{"compound": "PbSc2Zr2O6", "space_group": "I4/mmm", "method": "r2SCAN", "width of the energy window where the principal components of Re ε differ in sign [eV]": 1.25, "CIELAB chroma": 8, "L*": 53, "CIELAB a*": 3, "b* (yellowness/blueness)": -8, "minimum plasma frequency over polarization directions [eV]": 0.04}
{"compound": "BaIn2Sb2", "space_group": "P63/mmc", "method": "r2SCAN+rVV10", "width of the energy window where the principal components of Re ε differ in sign [eV]": 0.00, "CIELAB chroma": 6, "L*": 74, "CIELAB a*": 0.00, "b* (yellowness/blueness)": -6, "integrated solar absorptance A_sol of an optically flat surface [%]": 57}